Q: What does PBEsol give for rhombohedral ScTiC2 (scandium titanium carbide) (R-3m)?
A: The magnetic moment per atom is 0.00 μB/atom.

Task: estimate the r2SCAN result for NaNi2S3 (P-3m1).
Answer: magnetic moment per atom 0.00 μB/atom

Q: What does r²SCAN+rVV10 give for ThNI (P4/nmm)?
A: The magnetic moment per atom is 0.00 μB/atom.

Q: What does r2SCAN give for K2SiO3 (Cmcm)?
A: The magnetic moment per atom is 0.00 μB/atom.

Task: estimate the r2SCAN result for monoclinic KSn2S4 (potassium tin sulfide) (C2/m).
Answer: magnetic moment per atom 0.00 μB/atom

Task: estimate the r²SCAN+rVV10 result for tetragonal Na7InS3 (sodium indium sulfide) (P4/nmm).
Answer: magnetic moment per atom 0.01 μB/atom

Q: What does r2SCAN give for tetragonal K2Ta2O5 (potassium tantalum oxide) (P42/mmc)?
A: The magnetic moment per atom is 0.00 μB/atom.

Task: estimate the r²SCAN+rVV10 result for cubic BaSbO3 (Fm-3m).
Answer: magnetic moment per atom 0.00 μB/atom

Q: What does r2SCAN give for rhombohedral intermetallic Er4YAl15 (R-3m) (remark: 4f moments left out)?
A: The magnetic moment per atom is 0.00 μB/atom.

Q: What does r²SCAN+U give for cubic ZnNiO2 (zinc nickel oxide) (Fd-3m)?
A: The magnetic moment per atom is 0.00 μB/atom.

Task: estimate the r²SCAN+rVV10 result for SrZn2Ge2 (I4/mmm).
Answer: magnetic moment per atom 0.00 μB/atom

Q: What does r²SCAN+rVV10 give for tetragonal intermetallic InPb2Bi (P4/mmm)?
A: The magnetic moment per atom is 0.00 μB/atom.